Computed values

At the r2SCAN meta-GGA level, InPt₉V₂ [P4/mmm, No. 123] shows a nearest neighbours (V–Pt) of 2.69 Å, a nearest neighbours (Pt–Pt) of 2.74 Å and a nearest neighbours (Pt–In) of 2.77 Å.

According to r2SCAN meta-GGA, BiKO₈Te₂ [C2/c, No. 15] has an electrons per atom (filled shells, K 3p) of 6.0, a band centre from the valence band top (filled shells, K 3p) of -11.35 eV, an electrons per atom (filled shells, Bi 6s) of 1.8, a band centre from the valence band top (filled shells, Bi 6s) of -7.51 eV, an electrons per atom (filled shells, Bi 6p) of 1.2 and a band centre from the valence band top (filled shells, Bi 6p) of -4.02 eV.

According to HSE06 hybrid DFT, La₂Se₇U₂ [Imm2, No. 44] has a theoretical band gap of 0.83 eV.

At the r2SCAN meta-GGA level, Y5CoRh4 [P4/mmm] shows a plasma frequency of 3.54 eV, a rms Fermi velocity of 5.05 ×10⁵ m/s, a resistivity times mean free path of 21.9 ×10⁻¹⁶ Ω m², a lowest plasma frequency of 3.44 eV, a highest plasma frequency of 3.75 eV and a resistivity times mean free path along best axis of 21.3 ×10⁻¹⁶ Ω m².